First-principles data

Crystal	Space group	System	Theory	Result
double perovskite MoMnBa₂O₆	-	-	r2SCAN	net magnetic moment 0.0 μB per atom
orthorhombic distrontium germanide	Pnma, No. 62	-	optB86b-vdW	net magnetic moment 0.0 μB per atom
Cu4TeS3	Pmn21	-	r²SCAN+rVV10	net magnetic moment 0.0 μB per atom
(100)-oriented antiperovskite SnY₃C surface	-	-	r2SCAN	surface energy 1.1 J/m²
gold indium telluride (Au₂InTe₃)	Cc, No. 9	(010) surface plane	r²SCAN+rVV10	surface energy 0.4 J/m²
Mg2HgZnS4	I-42m	-	r²SCAN+rVV10	lattice thermal conductivity in its best direction at 300 K by the Boltzmann equation in r2SCAN 4.03 W/(m K); share of the lattice thermal conductivity in r2SCAN with dispersion forces at 300 K that is left in grains of 50 nm 54.7 %
Ba₅OS₄	R3̄m, No. 166	-	HSE06	calculated band gap 3.1 eV
rubidium ditungstate	P2₁/c, No. 14	-	r²SCANh	formation energy -2.4 eV per atom